formula, symmetry, case, experiment, theory, remark, result
LiMg7Te7Cl, P-4, -, -, HSE06, -, calculated energy band gap 2.8 eV
(110) B2 RhGa surface, Pm-3m, -, -, RPBE, -, energy of carbon adsorption with the revised Perdew–Burke–Ernzerhof (RPBE) functional 3.38 eV; adsorption energy of CH3 calculated with the RPBE functional 1.04 eV; RPBE-calculated ΔE_ads(C) − ΔE_ads(CH3) 2.34 eV
CsDyRu4Ge2As2, P4/mmm, -, -, r2SCAN, -, crystallographic density Dx 7.77 g/cm^3; ΔE vs. competing phases -6 meV per atom; density of states at the Fermi level 0.24 per eV per atom
ZrGe7O16, C2, (10-3) surface, -, PBEsol, perhaps lowered by a distortion, surface energy σ 1.0 J/m2
Na2Mo6Se3S3, P-3, -, -, r2SCAN+rVV10, -, net magnetic moment μ 0.0 Bohr magnetons per atom
NaGdAg3Ir3(SO4)8, C2, -, -, r2SCAN, the magnetic order is undecided, net magnetic moment μ 0.1 Bohr magnetons per atom
Be2BPN4, I-4, -, -, HSE06, -, B (HSE06) 281 GPa; shear modulus calculated with the HSE06 hybrid functional 243 GPa; Young's modulus calculated with HSE06 566 GPa
(07-72) Ti6Ru6OsAl surface, R-3, -, -, r2SCAN, -, surface energy σ 3.0 J/m2
NiCu2Zn2, I4/mmm, -, -, r2SCAN, -, crystallographic density Dx 8.83 g/cm^3; ΔE vs. competing phases 15 meV per atom; E_coh 3.22 eV per atom; density of states at the Fermi level 0.33 per eV per atom
NaPt2Au3O6, C2/m, (130) surface, -, r2SCAN, may be polar, surface energy σ 1.0 J/m2
HgSn13Se26, R-3, -, -, r2SCAN+rVV10, -, crystallographic density Dx 5.91 g/cm^3; ΔE vs. competing phases 32 meV per atom; E_coh 3.30 eV per atom
(031) WCoSi surface, Ama2, spin polarization neglected, -, r2SCAN, -, surface energy σ 3.1 J/m2
CaEu2Ag2, R-3, -, -, BEEF-vdW, -, net magnetic moment μ 3.0 Bohr magnetons per atom
(001) Sr2Ca3O(O2)4 surface, C2/m, -, -, r2SCAN, -, surface energy σ 0.5 J/m2
(11-1) wolframite-type manganese molybdate surface, P2/c, -, -, r2SCAN+U, -, surface energy σ 0.7 J/m2
NaScSiO4, Pnma, -, -, HSE06, -, calculated energy band gap 6.4 eV
GdSb17As6S36, P1, -, -, r2SCAN+rVV10, -, cell volume per atom 24 Å³ per atom
CdCl2-type nickel(II) iodide, -, -, "bulk modulus = 27.7 GPa (300 K, Birch-Murnaghan fit, high-pressure X-ray diffraction)", r2SCAN, -, bulk modulus K 17 GPa
AgZn2ScO4, P-3m1, -, -, HSE06, -, calculated energy band gap 2.8 eV
GeTa2O6, P-1, -, -, r2SCAN+rVV10, -, cell volume per atom 13 Å³ per atom
BiHf8Zr7O32, Cmm2, -, -, r2SCAN, -, cell volume per atom 11 Å³ per atom
Ti2CoAl3, R-3m, -, -, r2SCAN, -, bulk modulus K 120 GPa
SnSiF6, R-3m, -, -, r2SCAN+rVV10, -, bulk modulus K 79 GPa
CsY3Zr5N9, P3m1, -, -, r2SCAN+rVV10, -, shear modulus 106 GPa; tensile modulus 265 GPa
HgCd4Te5, R3m, H interstitial, -, "r2SCAN+rVV10, against HSE06's band edges", -, "ΔE_form(H_i, q = +1) at the VBM 0.95 eV"
neodymium tantalate, I41/a, -, -, G0W0@r2SCAN, 4f levels left out, lowest direct QP gap from one-shot GW starting from r2SCAN 7.11 eV; G₀W₀/r²SCAN gap difference Eg(direct) − Eg(fundamental) 0.15 eV
CrSnO4F2, C2/m, -, -, HSE06, -, calculated energy band gap 3.7 eV
(21-30) gallium(III) oxide surface, P63/mmc, -, -, r2SCAN, -, surface energy σ 1.3 J/m2
Ti4Pt4Ge3Sb, P-43m, -, -, r2SCAN, the magnetic order is undecided, maximum on-site magnetic moment 0.30 μ_B; net magnetization 0.05 T; abs(P(EF)) 94 %; energy change from FM to the most stable non-FM ordering 3 meV per magnetic atom
vanadium(V) oxide, P1, spin polarization neglected, V2O5 (Pmmn): density = 3.357 g/cm³, r2SCAN+U, -, crystallographic density Dx 3.66 g/cm^3
NaTlBi2Ti2O8, P21, -, -, HSE06, -, calculated smallest direct gap 3.23 eV
Mg3Pt5B, Pmc21, -, -, r2SCAN, -, ΔEf -0.7 eV per atom